tetragonal InGaN2 (P-4m2) (under 15 GPa) was studied in PET-OMat-S (machine-learned potential), where its atomic volume equals 12.6 Å³/atom.

Within DFT-r2SCAN, monoclinic Ge5Si3 (Cm) ((010) plane strained biaxially by +2%) is found to have an E_strained − E_unstrained of 10.05 meV/atom and an average of the two in-plane principal stresses (tension taken as positive) of 3.606 GPa.

Within DFT-PBEsol, tetragonal BeHgGe2As4 (I-42m) is found to have a theoretical VBM–CBM gap of 0.00 eV.

Within DFT-PBEsol, CdSnZn2Te4 (C2/m) (+3% biaxial strain in the (010) plane) is found to have a lowest Γ-point phonon frequency excluding acoustic modes (imaginary reported as negative) of -39.78 cm^-1.

Zn6S5Te (P3m1) was studied in LC-ωPBE, where its theoretical VBM–CBM gap equals 5.92 eV.

Within SG4, hexagonal Cu3C (P6_322) is found to have a bulk modulus K of 150 GPa.

Within DFT-PBEsol, orthorhombic SnSi4C5 (Imm2) is found to have a heat of formation of -0.01 eV per atom.

rhombohedral Nb2W5 (R-3m) ((0001) plane strained biaxially by -0.5%) was studied in DFT-r2SCAN, where its average DOS within approximately ±0.2 eV of the Fermi level equals 0.379 states/eV per atom, its E_strained − E_unstrained equals 1.096 meV/atom and its average of the two in-plane principal stresses (tension taken as positive) equals -1.995 GPa.

cubic perovskite BaMoO3 (Pm-3m) (+1.2% biaxial strain in the (001) plane) was studied in DFT-PBEsol (remark: without LO-TO splitting), where its highest phonon wavenumber at q = 0 (without LO–TO splitting) equals 583 cm^-1.

Within DFT-r2SCAN, cubic MgHfIr2 (Fm-3m) is found to have a lowest Γ-point phonon frequency excluding acoustic modes (imaginary reported as negative) of 158.1 cm^-1.

Within MACE-MPA-0 (machine-learned potential), rhombohedral Al6WO12 (R-3) is found to have a lowest Γ-point phonon frequency excluding acoustic modes (imaginary reported as negative) of 188.4 cm^-1.

Within DFT-r2SCAN, MgCd3 (Pm-3m) (remark: without LO-TO splitting) is found to have a highest phonon wavenumber at q = 0 (without LO–TO splitting) of 192 cm^-1.

hexagonal SiGe (P6_3mc) was studied in DFT-r2SCAN (remark: doubtful), where its ⟨ε_∞⟩ equals 12.87 and its n_avg (long-wavelength limit, mean over directions) equals 3.588.

Within DFT-r2SCAN, TiIrCu (Cmcm) is found to have an atomic volume of 14.5 Å³/atom.

CaLaCu (Cmcm) (on the lattice of CaLaNi) was studied in DFT-HSE06, where its theoretical VBM–CBM gap equals 0.00 eV.

rhombohedral In3Al2P2Sb3 (R3m) (under uniaxial strain of +3% in the [1-100] direction) was studied in N12 (remark: without LO-TO splitting), where its highest phonon wavenumber at q = 0 (without LO–TO splitting) equals 424 cm^-1.